Simulation summary

Crystal, Space group, System, Functional, Remark, Result
monoclinic TiVW4N6, No. 6, "v_{W}^0 defect (site 2 of 4), 24-site supercell, all Δμ = 0 relative to the elemental phases", DFT-PBEsol, -, defect formation energy -0.91 eV
tetragonal Ca2SF2, No. 139, -, PET-MAD-S 1.6 (machine-learned potential), -, shear modulus (Hill average) 21.12 GPa; Young's modulus (Hill average) 57.31 GPa; Poisson's ratio (Hill average) 0.357
Rh2Au3Zn4, P-3m1, "neutral Au vacancy (next to 3 Au, 4 Rh and 7 Zn), 36-atom cell, from the pure elements", PET-MAD-S 1.6 (machine-learned potential), -, defect formation energy 0.68 eV
ScRhGe, Pnma, "(010) surface, 4.1 Å film", hybrid DFT (HSE06), doubtful: it includes the strain energy of another functional's geometry, surface energy 1.81 J/m²